A V_{In}^0 center (site 5 of 6) in trigonal In3GaSe2S2 [P3m1] (48-atom cell) was studied in LDA, where its calculated E_LUMO − E_HOMO equals 0.000 eV. Within HSE06, monoclinic LiPb11Cd4Te16 [Cm] is found to have a calculated E_LUMO − E_HOMO of 0.000 eV. A Rh_{W} center in wolframite-type magnesium tungsten oxide [P2/c] (1 in 8) was studied in AK13, where its calculated E_LUMO − E_HOMO equals 1.041 eV. A V_{Sb}^0 center (site 1 of 4) in monoclinic CdIn4Sb4Se [Cm] (30-atom cell) was studied in HSE06, where its calculated E_LUMO − E_HOMO equals 0.000 eV. Within CAM-B3LYP, Sb substituting for Te (site 3 of 4) in Mo3VTe8 [P-6m2] (1 in 24) is found to have a calculated E_LUMO − E_HOMO of 0.000 eV, a net μ_spin per cell of 2 μB and a maximum local spin moment of 0.903 μB. A Si_{Al} center (next to 4 As) in triclinic In2AlPAs2 [P1] (1 in 4) was studied in PBEsol+D3(BJ), where its calculated E_LUMO − E_HOMO equals 0.000 eV. Within r2SCAN+SOC, monoclinic Zn2Sn2PSb3 [C2] is found to have a calculated E_LUMO − E_HOMO of 0.148 eV. trigonal Sn5Ge10Si [P3m1] was studied in SG4, where its calculated E_LUMO − E_HOMO equals 0.000 eV. A Se_{Bi} center in hexagonal SrAuBi [P63/mmc] (1 in 8) was studied in HSE06, where its calculated E_LUMO − E_HOMO equals 0.000 eV. A Mg_{In} center (site 3 of 4) in monoclinic In4SiS4 [Cc] (1 in 16) was studied in HSE06, where its calculated E_LUMO − E_HOMO equals 0.000 eV. A neutral Mo vacancy in CsFeMo2O8 [P-3m1] (36-atom cell) was studied in HISS (remark: not the ground state), where its calculated E_LUMO − E_HOMO equals 3.888 eV, its net μ_spin per cell equals 15 μB and its maximum local spin moment equals 4.208 μB. Within HSE06, a Hf_{V} center in monoclinic Ag2VPO6 [C2/m] (1 in 4) is found to have a calculated E_LUMO − E_HOMO of 1.719 eV, a net μ_spin per cell of 1 μB and a maximum local spin moment of 0.505 μB. trigonal Ga2AlNP2 [P3m1] was studied in GGA-PBEsol, where its calculated E_LUMO − E_HOMO equals 0.000 eV. Al3NPAs [P1] was studied in SCAN, where its calculated E_LUMO − E_HOMO equals 0.000 eV. A Pb_{Al} center (site 1 of 2) in rhombohedral InGa5Al2As8 [R3m] (1 in 6) was studied in HSE06, where its calculated E_LUMO − E_HOMO equals 0.000 eV and its maximum local spin moment equals 0.104 μB. A Ga_{i}^0 center in monoclinic In2Ga2S3Se3 [Cm] (30-atom cell) was studied in r2SCAN+D3(BJ), where its calculated E_LUMO − E_HOMO equals 0.000 eV.